Calculated properties

According to DFT-r2SCAN, Ir4Nb3W (space group Pmmm) has an unscreened free-electron (Drude) plasma energy of 6.70 eV, a smallest principal value of unscreened ħω_p of 6.17 eV, a lowest plasmon excitation energy of 13.43 eV, a solar absorptance of an opaque sample of 37 %, a daylight transmittance of a 10 nm film of 14 % and a hyperbolic window width of 0.00 eV.
At the DFT-r2SCAN level, BeLi4O3 (space group Cc) shows an effective mass of holes in the b direction of 5.2 mₑ, a valence-band hole effective mass at an angle of 9° to the reciprocal axis a* of 6.5 mₑ and a hole effective mass at 9° from the c axis of 46 mₑ.